tetragonal LaTlS4 in P4/nbm, No. 125; hybrid DFT (HSE06); calculated bandgap 2.10 eV
monoclinic Cu2Li3O4 in C2/m, No. 12; r2SCANh; calculated bandgap 1.31 eV
cubic MgO (magnesium monoxide) in Fm-3m, No. 225; r2SCAN+rVV10; ΔH_f -3.03 eV/atom [experiment: formation enthalpy = -602 kJ/mol, or -3.12 eV/atom (298 K)]
tetragonal Zn6Pt2Pd4Sr3 in I4/mmm, No. 139; r2SCAN+rVV10; G 27 GPa; E 74 GPa